Calculated properties

crystal; symmetry; method; result
ScNiRuAl; F-43m, no. 216; r2SCAN; density of states at the Fermi level 0.17 per eV per atom
EuCoTeO6; P-31c, no. 163; r²SCAN+U; "principal EFG component Vzz at the Co site -0.61 ×10²¹ V/m²; ηQ(Co) 0.72; Co quadrupolar coupling constant CQ (absolute value) 6.18 MHz; highest Co NQR frequency 1.25 MHz; principal EFG component Vzz at the Te site 4.08 ×10²¹ V/m²; ηQ(Te) 0.22"
Lu2NiSn6; Cmmm, no. 65; r2SCAN; "11 component of the elastic stiffness tensor in Voigt notation 140 GPa; 12 component of the elastic stiffness tensor in Voigt notation 38.6 GPa; 13 component of the elastic stiffness tensor in Voigt notation 59.5 GPa; 22 component of the elastic stiffness tensor in Voigt notation 113 GPa; 23 component of the elastic stiffness tensor in Voigt notation 38.0 GPa; 33 component of the elastic stiffness tensor in Voigt notation 123 GPa"
C13H9BrN2O2; P21, no. 4; r²SCAN+rVV10; average volume per atom 10 A^3/atom